When ZnHgTe2 [R3m] (+2% biaxial strain in the (0001) plane) is calculated with DFT (PBE), the lowest zone-center optical phonon frequency (negative if imaginary) is 28.27 1/cm.